DFT results

formula; symmetry; case; theory; result
CaC6; P63/mmc, #194; boron-for-carbon substitution, 8.33% B substitution; r2SCAN+D4; density of states within about 0.4 eV of the Fermi level 0.195 states/eV per atom
HfRuRhIn; F-43m; -; r²SCAN; lattice constant a 6.417 Å